First-principles data

## CsRbCdPb in P21/m
r2SCAN results
me* (DOS): 0.67 mₑ
effective conduction band density of states (300 K): 1.4e+19 cm⁻³
CB1–CB2 separation: 0.21 eV
valence-band hole effective mass: 2.0 mₑ
hole DOS effective mass: 5.1 mₑ
valence-band effective DOS at 300 K: 2.9e+20 cm⁻³

## potassium nickel protactinium sulfide (KNiPaS₃) in No. 63
r2SCAN results
me* (DOS): 23 mₑ
effective conduction band density of states (300 K): 2.8e+21 cm⁻³
CB1–CB2 separation: 0.00 eV
valence-band hole effective mass: 3.0 mₑ
hole DOS effective mass: 7.4 mₑ
valence-band effective DOS at 300 K: 5e+20 cm⁻³

## Nb₂O₁₅Pb₂Se₄ in No. 15
r2SCAN results
me* (DOS): 10 mₑ
effective conduction band density of states (300 K): 8.2e+20 cm⁻³
CB1–CB2 separation: 0.00 eV
valence-band hole effective mass: 5.9 mₑ
hole DOS effective mass: 9.1 mₑ
valence-band effective DOS at 300 K: 6.8e+20 cm⁻³

## BaMnO₈S₂ in No. 12
r²SCAN+U results
me* (DOS): 0.60 mₑ
effective conduction band density of states (300 K): 1.2e+19 cm⁻³
splitting between the lowest CB and the next like-spin CB: 0.42 eV
valence-band hole effective mass: 7.3 mₑ
hole DOS effective mass: 9.3 mₑ
valence-band effective DOS at 300 K: 7.1e+20 cm⁻³

## potassium lead chromium fluoride (KPbCr₂F₉) in No. 62
r²SCAN+U results
me* (DOS): 3.7 mₑ
effective conduction band density of states (300 K): 1.8e+20 cm⁻³
splitting between the lowest CB and the next like-spin CB: 0.00 eV
absolute energy difference between the majority- and minority-spin conduction band edges: 0.06 eV
valence-band hole effective mass: 13 mₑ
hole DOS effective mass: 13 mₑ

## Tutton salt Tl₂Zn(SeO₄)₂·6H₂O
r2SCAN results
me* (DOS): 1.2 mₑ
effective conduction band density of states (300 K): 3.4e+19 cm⁻³
CB1–CB2 separation: 0.02 eV
valence-band hole effective mass: 4.5 mₑ
hole DOS effective mass: 4.9 mₑ
valence-band effective DOS at 300 K: 2.7e+20 cm⁻³

## potassium indium phosphide (K₃InP₂) in No. 72
r²SCAN+rVV10 results
me* (DOS): 0.20 mₑ
effective conduction band density of states (300 K): 2.2e+18 cm⁻³
CB1–CB2 separation: 1.08 eV
valence-band hole effective mass: 2.8 mₑ
hole DOS effective mass: 3.8 mₑ
valence-band effective DOS at 300 K: 1.9e+20 cm⁻³

## Hf2CoRhAs2 in Pm
r2SCAN results
me* (DOS): 2.8 mₑ
effective conduction band density of states (300 K): 1.2e+20 cm⁻³
CB1–CB2 separation: 0.05 eV
valence-band hole effective mass: 0.66 mₑ
hole DOS effective mass: 1.0 mₑ
valence-band effective DOS at 300 K: 2.5e+19 cm⁻³

## C₁₀H₂₄Cl₄CuN₄S₂ in No. 2
r²SCAN+rVV10 results
me* (DOS): 13 mₑ
effective conduction band density of states (300 K): 1.1e+21 cm⁻³
splitting between the lowest CB and the next like-spin CB: 2.65 eV
hole DOS effective mass: 13 mₑ
valence-band effective DOS at 300 K: 1.2e+21 cm⁻³
VB1–VB2 splitting in the spin channel of the VBM: 0.32 eV

## potassium calcium samarium bromide (KCaSmBr₆) in No. 163
r²SCAN+rVV10 results
me* (DOS): 7.9 mₑ
effective conduction band density of states (300 K): 5.5e+20 cm⁻³
CB1–CB2 separation: 0.00 eV
valence-band hole effective mass: 3.0 mₑ
hole DOS effective mass: 7.1 mₑ
valence-band effective DOS at 300 K: 4.8e+20 cm⁻³

## rubidium copper chloride (RbCuCl₃) in No. 15
r2SCAN results
me* (DOS): 12 mₑ
effective conduction band density of states (300 K): 1e+21 cm⁻³
splitting between the lowest CB and the next like-spin CB: 0.00 eV
valence-band hole effective mass: 18 mₑ
hole DOS effective mass: 11 mₑ
valence-band effective DOS at 300 K: 9.3e+20 cm⁻³

## barium manganese fluoride (BaMnF₆) in No. 148
r²SCAN+U results
me* (DOS): 5.9 mₑ
effective conduction band density of states (300 K): 3.6e+20 cm⁻³
splitting between the lowest CB and the next like-spin CB: 0.12 eV
absolute energy difference between the majority- and minority-spin conduction band edges: 0.67 eV
valence-band hole effective mass: 5.2 mₑ
hole DOS effective mass: 8.6 mₑ

## silver magnesium chloride (Ag₂Mg₃Cl₈) in No. 12
r2SCAN results
me* (DOS): 0.40 mₑ
effective conduction band density of states (300 K): 6.4e+18 cm⁻³
CB1–CB2 separation: 1.36 eV
valence-band hole effective mass: 2.7 mₑ
hole DOS effective mass: 5.2 mₑ
valence-band effective DOS at 300 K: 3e+20 cm⁻³

## C₁₃H₁₁FeNO in No. 2
r²SCAN+rVV10 results
me* (DOS): 10 mₑ
effective conduction band density of states (300 K): 8.2e+20 cm⁻³
CB1–CB2 separation: 0.03 eV
hole DOS effective mass: 33 mₑ
valence-band effective DOS at 300 K: 4.7e+21 cm⁻³
splitting of the top two valence bands: 0.00 eV

## Ba₂O₈Se₃ in No. 2
r2SCAN results
me* (DOS): 6.3 mₑ
effective conduction band density of states (300 K): 4e+20 cm⁻³
CB1–CB2 separation: 0.49 eV
valence-band hole effective mass: 9.7 mₑ
hole DOS effective mass: 9.7 mₑ
valence-band effective DOS at 300 K: 7.6e+20 cm⁻³

## Ag2F5 in C2/m
r2SCAN results
me* (DOS): 3.8 mₑ
effective conduction band density of states (300 K): 1.9e+20 cm⁻³
splitting between the lowest CB and the next like-spin CB: 0.31 eV
valence-band hole effective mass: 1.3 mₑ
hole DOS effective mass: 3.6 mₑ
valence-band effective DOS at 300 K: 1.7e+20 cm⁻³